Simulation summary

Crystal, Case, Functional, Remark, Result
Al(CH3)2Br* → Al(CH3)Br* + CH3* on D0₂₃ ZrAl3(110) (Al-terminated), -, harmonic transition-state theory on rev-vdW-DF2, "this method missed its lab check on barriers; no saddle, as the path falls straight to the products", "log10 of the forward rate constant in s⁻¹ (200 °C) 13.0; log10 of the forward rate constant in s⁻¹ (300 °C) 13.1; log10 of the forward rate constant in s⁻¹ (400 °C) 13.1; log10 of the backward rate constant in s⁻¹ (300 °C, per site at unit coverages) 11.6; log10 of the reaction probability per collision from the gas (300 °C) 0.0"
reaction Ru(hfac)2(CO)2* + O* → Ru(CF3C(O)CC(CF3)O)(hfac)(CO)2* + OH* on Ru(0001) precovered with 5.0 O per nm², "1.59 nm² cell, hfac: hexafluoroacetylacetonate", harmonic transition-state theory on RPBE//rev-vdW-DF2, "may be too fast, as any rise to the separated fragments isn't counted", "log10 of the forward rate constant in s⁻¹ (200 °C, per site at unit coverages) -6.3; log10 of the forward rate constant in s⁻¹ (300 °C, per site at unit coverages) -2.8; log10 of the forward rate constant in s⁻¹ (400 °C, per site at unit coverages) -0.4"
elementary step SiH3N(CH3)2* → SiH2N(CH3)2* + H* on the Si termination of tetragonal MoSi2(112) at 6.5 nm⁻² Br precoverage, 1.24 nm² cell, harmonic transition-state theory on r²SCAN+rVV10//rev-vdW-DF2, "the same calculation in rev-vdW-DF2 missed its lab check on clean surfaces' barriers; the surface itself rearranges; the layer rearranges into a higher form than its reference, and a lower one may exist; the layer has a lower arrangement that the search missed; may be too fast, as any rise to the separated fragments isn't counted", log10 of the forward rate constant in s⁻¹ (200 °C) 2.5; log10 of the forward rate constant in s⁻¹ (300 °C) 4.5; log10 of the forward rate constant in s⁻¹ (400 °C) 6.0
surface reaction Ir(CH2CHCH2)3_ads → Ir(CH2CHCH2)2(CH2CCH2)_ads + H_ads on Ir(111) with 3.1 × 10¹⁴ cm⁻² of preadsorbed CH2CHCH2, 1.61 nm² cell, harmonic transition-state theory on r²SCAN+rVV10//rev-vdW-DF2, "the same calculation in rev-vdW-DF2 missed its lab check on clean surfaces' barriers; may be too fast, as any rise to the separated fragments isn't counted", log10 of the forward rate constant in s⁻¹ (200 °C) 7.9; log10 of the forward rate constant in s⁻¹ (300 °C) 9.0; log10 of the forward rate constant in s⁻¹ (400 °C) 9.7
reaction H2* → 2 H* on Ni-terminated δ-Ni2Si(100) (axes b < a < c) precovered with 11.5 H per nm², 1.05 nm² cell, harmonic transition-state theory on RPBE//rev-vdW-DF2, -, "log10 of the forward rate constant in s⁻¹ (200 °C) 7.1; log10 of the forward rate constant in s⁻¹ (300 °C) 8.1; log10 of the forward rate constant in s⁻¹ (400 °C) 8.9; log10 of the backward rate constant in s⁻¹ (300 °C, per site at unit coverages) 12.9; log10 of the reaction probability per collision from the gas (300 °C, if the layer doesn't block it) -6.7"
reaction Ni(CH2CHCH2)(Cp)* → Ni(Cp)* + CH2CHCH2* on Si-terminated NiSi2(111) precovered with 5.2 CH3 per nm², 1.15 nm² cell, harmonic transition-state theory on optB88-vdW//rev-vdW-DF2, "the same calculation in rev-vdW-DF2 missed its lab check on clean surfaces' barriers; DFT didn't follow the whole path; may be too fast, as any rise to the separated fragments isn't counted", "log10 of the forward rate constant in s⁻¹ (200 °C) 9.1; log10 of the forward rate constant in s⁻¹ (300 °C) 10.0; log10 of the forward rate constant in s⁻¹ (400 °C) 10.6; log10 of the reaction probability per collision from the gas (300 °C, if the layer doesn't block it) -1.8"
the reaction TaI5* → TaI4* + I* on Si-terminated TaSi2(10-12) precovered with 3.9 N(CH3)2 per nm², 1.53 nm² cell, harmonic transition-state theory on rev-vdW-DF2, "this method missed its lab check on clean surfaces' barriers; an adsorbed state may be short-lived; it may split as it lands; the surface itself rearranges; may be too fast, as any rise to the separated fragments isn't counted", log10 of the forward rate constant in s⁻¹ (200 °C) 7.7; log10 of the forward rate constant in s⁻¹ (300 °C) 8.5; log10 of the forward rate constant in s⁻¹ (400 °C) 9.2
dissociation of adsorbed Ti(C6H6)2 into adsorbed Ti(C6H6) and C6H6 on Si/Ti-terminated C54-TiSi2(131) (axis setting a < b < c), -, harmonic transition-state theory on r²SCAN+rVV10//rev-vdW-DF2, the same calculation in rev-vdW-DF2 missed its lab check on barriers; the saddle is mainly another motion than the bond's breaking, "log10 of the forward rate constant in s⁻¹ (200 °C) 5.9; log10 of the forward rate constant in s⁻¹ (300 °C) 6.9; log10 of the forward rate constant in s⁻¹ (400 °C) 7.6; log10 of the backward rate constant in s⁻¹ (300 °C, per site at unit coverages) -9.7; log10 of the reaction probability per collision from the gas (300 °C) 0.0"